DFT results

We ran optB88-vdW on Mg2Ga2S5 (P-3m1) and found that its formation energy per atom is -1.22 eV/atom.
We ran DFT (r2SCAN) on ScInN2 (I41/amd) and found that its mh* (harmonic average over directions) is 0.566 m_e.